Calculated properties

β-Ga2O3 (space group C2/m), C on O's site next to Ge on Ga's site, charge 0, at a 3-fold site of O and a 4-fold site of Ga, C1 symmetry, local vibrational mode: the 2nd highest of 2 | r2SCAN (remark: its lab check passed, but had no case like this; may lie within the host's longitudinal optical band) | isotope shift of the harmonic wavenumber (¹³C in place of ¹²C at the defect's C) -29.4 cm-1
zinc-blende InP (space group F-43m), Mg on In's site next to Si on In's site, charge 0, Cs symmetry, local vibrational mode: the 5th highest of 12 found about its light atoms | r2SCAN (remark: further local modes may be missing; may lie within the host's longitudinal optical band) | isotope shift of the harmonic wavenumber (²⁶Mg in place of ²⁴Mg at the defect's Mg) -4.3 cm-1
4H-CSi, missing silicon atom next to a substitutional phosphorus impurity at the silicon site, 4H polytype, charge -3, Cs symmetry, local vibrational mode: the 3rd highest of 3 found about its light atoms, mostly of atoms other than the defect's P, in a phonon gap | r2SCAN (remark: its lab check passed, but had no case like this; the defect has a further local mode, which wasn't calculated) | isotope shift of the harmonic wavenumber (¹³C in place of ¹²C at a C 1.85 Å from the defect's P) -15.7 cm-1
zinc-blende SZn, substitutional sodium impurity at the zinc site next to a substitutional aluminum impurity at the zinc site, charge 0, Cs symmetry, local vibrational mode: the highest of 5 found about its light atoms, mainly a stretch of S-Al | r2SCAN (remark: the defect has a further local mode, which wasn't calculated) | isotope shift of the harmonic wavenumber (³⁴S in place of ³²S at an S 2.22 Å from the defect's Al) -4.8 cm-1
monoclinic O2Zr, substitutional strontium impurity at the zirconium site next to a substitutional silicon impurity at the zirconium site, charge -2, C1 symmetry, local vibrational mode: the 3rd highest of 3, mainly a stretch of O-Si | r2SCAN (remark: its lab check passed, but had no case like this; the structure may be metastable in r2SCAN) | isotope shift of the harmonic wavenumber (³⁰Si in place of ²⁸Si at the defect's Si) -5.4 cm-1 | isotope shift of the harmonic wavenumber (¹⁸O in place of ¹⁶O at an O 1.66 Å from the defect's Si) -30.4 cm-1
wurtzite GaN, nitrogen self-interstitial next to a substitutional silicon impurity at the gallium site, charge +1, Cs symmetry, local vibrational mode: the 6th highest of 11, mostly of atoms other than the defect's N and Si | r2SCAN (remark: may lie within the host's longitudinal optical band) | isotope shift of the harmonic wavenumber (³⁰Si in place of ²⁸Si at the defect's Si) -2.1 cm-1
c-BN, hydrogen interstitial next to a hydrogen interstitial, charge 0, C3v symmetry, local vibrational mode: the highest of 3, mainly a stretch of N-H | r2SCAN | isotope shift of the harmonic wavenumber (D in place of H at both of the defect's H) -1047.3 cm-1 | harmonic H/D wavenumber ratio (D in place of H at both of the defect's H) 1.378 | isotope shift of the harmonic wavenumber (¹⁵N in place of ¹⁴N at an N 0.99 Å from the defect's H) -6.1 cm-1
HfO2 (space group Pca21), C on O's site next to C on O's site, charge +4, at a 4-fold site of O, C1 symmetry, local vibrational mode: the highest of 4, shared by the defect's C and C | r2SCAN (remark: its lab check passed, but had no case like this) | isotope shift of the harmonic wavenumber (¹³C in place of ¹²C at both of the defect's C) -58.5 cm-1
CaF2 (space group Fm-3m), substitutional oxygen impurity at the fluorine site next to a substitutional oxygen impurity at the fluorine site, charge +1, D2h symmetry, local vibrational mode: the highest of 2, mainly a stretch of O-O | r2SCAN | isotope shift of the harmonic wavenumber (¹⁸O in place of ¹⁶O at both of the defect's O) -67.9 cm-1
cubic AsB, hydrogen interstitial next to an arsenic-on-boron antisite defect, charge -1, C3v symmetry, local vibrational mode: the highest of 2, mainly a stretch of As-H | r2SCAN | isotope shift of the harmonic wavenumber (D in place of the defect's H) -538.0 cm-1 | harmonic H/D wavenumber ratio (D in place of the defect's H) 1.409
cubic O3Y2 (space group Ia-3), oxygen self-interstitial next to a substitutional aluminum impurity at the yttrium site, charge -2, C1 symmetry, local vibrational mode: the 2nd highest of 5, mainly a stretch of O-Al | r2SCAN (remark: its lab check passed, but had no case like this) | isotope shift of the harmonic wavenumber (¹⁸O in place of ¹⁶O at an O 1.79 Å from the defect's Al) -23.6 cm-1
2H-Se2W, missing selenium atom next to a substitutional nitrogen impurity at the selenium site, 2H polytype, at the measured lattice, charge -1, C1 symmetry, local vibrational mode: the 2nd highest of 4 | r2SCAN (remark: the ground state's spin is unsure) | isotope shift of the harmonic wavenumber (¹⁵N in place of ¹⁴N at the defect's N) -18.9 cm-1
2H-MoS2 (space group P63/mmc), substitutional oxygen impurity at the sulfur site next to a substitutional nitrogen impurity at the sulfur site, 2H polytype, at the measured lattice, charge -1, C3v symmetry, local vibrational mode: the 2nd highest of 3, 2-fold degenerate | r2SCAN | isotope shift of the harmonic wavenumber (¹⁵N in place of ¹⁴N at the defect's N) -15.7 cm-1 | isotope shift of the harmonic wavenumber (¹⁸O in place of ¹⁶O at the defect's O) -0.9 cm-1
c-In2O3, oxygen self-interstitial next to a substitutional zirconium impurity at the indium site, charge -1, C1 symmetry, local vibrational mode: the highest of 5 | r2SCAN (remark: its lab check passed, but had no case like this) | isotope shift of the harmonic wavenumber (¹⁸O in place of ¹⁶O at the defect's O) -12.1 cm-1 | isotope shift of the harmonic wavenumber (¹⁸O in place of ¹⁶O at an O 2.50 Å from the defect's O) -10.3 cm-1